First-principles data

Zr(NMe2)4 adsorbed on bare Ni(111), adsorbed without dissociation, 1.20/nm²
functional: rev-vdW-DF2
shortest bond from adsorbate Zr to surface Ni: 2.51 Å